DFT (r2SCAN) predicts that Fe2IrB in I-4 has a formation energy of -0.17 eV per atom. DFT (r2SCAN) gives Ca3Mn2P4 in C2/m, No. 12 a magnetic moment of 0.00 μB per atom. DFT (r2SCAN) predicts that Co2Ti13 in P-1, No. 2 has a magnetic moment of 0.00 μB per atom. r²SCAN+rVV10 gives a (118)-oriented surface of Hf2Si3 in I-4m2, No. 119 a work function of 4.56 eV. r²SCAN+rVV10 predicts that SnO2 (stannic oxide) in P42/mmc, No. 131 has a magnetic moment of 0.00 μB per atom. r²SCAN+U gives BiNi2Au5O12 in Cm (remark: the magnetic order is undecided) a largest atomic moment of 1.67 μB, a magnetisation of 0.07 T and a lead of parallel spins over the best other order of 0.0 meV per magnetic atom. Boltzmann equation in PBEsol predicts that CdSb2Zn in P21/c, No. 14 (temperature: 300) has a mean lattice thermal conductivity at 300 K by the Boltzmann equation in PBEsol of 0.84 W/(m K), a lattice thermal conductivity in its worst direction at 300 K by the Boltzmann equation in PBEsol of 0.76 W/(m K), a ratio of the best direction's lattice thermal conductivity to the worst's at 300 K by the Boltzmann equation in PBEsol of 1.27, a mean width of the phonons, as a share of their frequency, at 300 K by the Boltzmann equation in PBEsol of 5.83 % and a share of the lattice thermal conductivity that is tunnelling between modes at 300 K by the Boltzmann equation in PBEsol of 19.03 %. r²SCAN+rVV10 gives BiISr2 in Fd-3m, No. 227 a bulk modulus of 25 GPa. hybrid DFT (HSE06) predicts that K4ZnSeS2 in P-1 has a calculated least direct gap of 2.75 eV, a density of 2.38 g/cm³ and an energy above competing phases of 52 meV/atom. r²SCAN, from the Fermi surface predicts that Ta2In2CS2 in R-3m has a mean plasma frequency of 5.56 eV. DFT (r2SCAN) predicts that Li4Al4Ti2Nb4WO25 in P1 has a static dielectric constant of 32.3. hybrid DFT (HSE06) predicts that LiCa3Mg5P5S in P3m1 has a calculated band gap of 2.11 eV.